DFT results

PBEsol predicts that orthorhombic ordered Sn0.25Si0.75 (Imm2, no. 44) (-0.8% uniaxial strain along [001]) (remark: doubtful: the gap is so narrow that the bands may be crossed or inverted) has a computed bandgap energy of 0.07 eV. PBEsol predicts that rhombohedral GaRhF6 (R-3, no. 148) (on the lattice of InRhF6) has a computed bandgap energy of 1.12 eV. HSE12 gives tetragonal MoGaO4 (I4_1md, no. 109) a computed bandgap energy of 2.51 eV. HSE06 gives tetragonal Ga3BN2P2 (P-4m2, no. 115) (on the lattice of Al3BN2P2) a computed bandgap energy of 1.25 eV. HSE06 gives Ba4SeTe3 (Pmmm) (-1.6% biaxial strain in the (001) plane) a computed bandgap energy of 2.28 eV. PBEsol predicts that tetragonal CsKRb2Mg4As4 (I4mm, no. 107) has a computed bandgap energy of 1.12 eV. PBEsol0+SOC gives rhombohedral Cd2Hg2SeTe3 (R3m, no. 160) a computed bandgap energy of 0.49 eV. N12-SX gives ilmenite-type magnesium metasilicate a computed bandgap energy of 8.71 eV. In the lab, MgSiO3 (enstatite, Pbca) shows a band gap of 8.8 eV (300 K, normal-incidence specular reflectance). WC gives half-Heusler NaMgP (F-43m, no. 216) a computed bandgap energy of 1.53 eV. HISS gives RbFeSe2 (I-4m2) (remark: not the ground state; doubtful: the cell isn't fully relaxed) a computed bandgap energy of 1.17 eV. M06 gives tetragonal Li2HgBr4 (I-42m, no. 121) (at 1.5 GPa) a computed bandgap energy of 4.19 eV. HSE06 predicts that trigonal Zr2SnPtS8 (P3m1, no. 156) has a computed bandgap energy of 1.35 eV.